Within r2SCAN, La4Au2N [I4/mmm] is found to have a formation energy of -0.94 eV per atom.

Within r2SCAN, AsLa2Pt6 [C2/m, no. 12] is found to have a formation energy of -0.96 eV per atom.

YMgGaSn [Pmmm] was studied in r2SCAN, where its formation energy equals -0.51 eV per atom.

Sc2CuSi2 [C2/m] was studied in r2SCAN, where its formation energy equals -0.74 eV per atom.

CaNRhSi [P4/nmm, no. 129] was studied in r2SCAN, where its formation energy equals -1.19 eV per atom.

Within r²SCAN+rVV10, C12H12Cl4N2Pt [P-1, no. 2] is found to have a formation energy of -0.20 eV per atom.

Within r2SCAN, Mg2Pd3Zn4 [C2/m, no. 12] is found to have a formation energy of -0.48 eV per atom.

Within r2SCAN, F8LaNa2Tl [Pmmm, no. 47] is found to have a formation energy of -3.16 eV per atom.

Within r²SCAN+U, Rb2PbCoO4 [I-4] is found to have a formation energy of -1.36 eV per atom.

La3P2Se [Immm, no. 71] was studied in r²SCAN+rVV10, where its formation energy equals -2.04 eV per atom.

YTiP2 [R-3m] was studied in r2SCAN, where its formation energy equals -1.49 eV per atom.

MgPtSc2 [P4/mmm, no. 123] was studied in r2SCAN, where its formation energy equals -0.71 eV per atom.

CdCl5RbTl2 [Immm, no. 71] was studied in r²SCAN+rVV10, where its formation energy equals -1.51 eV per atom.

Ba2SbSn8 [P-1, no. 2] was studied in r2SCAN, where its formation energy equals -0.29 eV per atom.

Within r2SCAN, La5Pt3Cu2Al15 [I4mm] is found to have a formation energy of -0.76 eV per atom.

AlGa6Mg [P4/mmm, no. 123] was studied in r2SCAN, where its formation energy equals 0.05 eV per atom.

AlSbY2 [Amm2, no. 38] was studied in r²SCAN+rVV10, where its formation energy equals -0.86 eV per atom.

Within r²SCAN+rVV10, C7H15ClN2O4 [P1] is found to have a formation energy of -0.18 eV per atom.

Al2Br8Sn [C2/m, no. 12] was studied in r²SCAN+rVV10, where its formation energy equals -1.12 eV per atom.

CMn3Sc [Pm-3m, no. 221] was studied in r2SCAN, where its formation energy equals -0.10 eV per atom.

Within r2SCAN, F2In2O5Ra3 [I4/mmm, no. 139] is found to have a formation energy of -2.71 eV per atom.

MoPtRhW [Pmmm, no. 47] was studied in r2SCAN, where its formation energy equals -0.23 eV per atom.

Cl6K3U [P2_1/c, no. 14] was studied in r²SCAN+U, where its formation energy equals -2.27 eV per atom.

F6Fr2HgNa [Fm-3m, no. 225] was studied in r2SCAN, where its formation energy equals -2.32 eV per atom.

Ge2LaMgRh [I-4m2, no. 119] was studied in r2SCAN, where its formation energy equals -0.78 eV per atom.

Within r2SCAN, Fe2Gd2I [P6_3/mmc, no. 194] is found to have a formation energy of -0.45 eV per atom.

AgAu5 [P4/mmm, no. 123] was studied in r2SCAN, where its formation energy equals -0.03 eV per atom.

Ag2AlScTe4 [I-4, no. 82] was studied in r²SCAN+rVV10, where its formation energy equals -0.56 eV per atom.

Within r2SCAN, IrNb4Ta5 [P4/mmm, no. 123] is found to have a formation energy of -0.14 eV per atom.

AgLa2Y2 [I4/mmm, no. 139] was studied in r2SCAN, where its formation energy equals -0.12 eV per atom.

CeMnSe3 [P2_1/m, no. 11] was studied in r2SCAN, where its formation energy equals -1.47 eV per atom.

Within r2SCAN, LaPd5Ga2 [Immm] is found to have a formation energy of -0.74 eV per atom.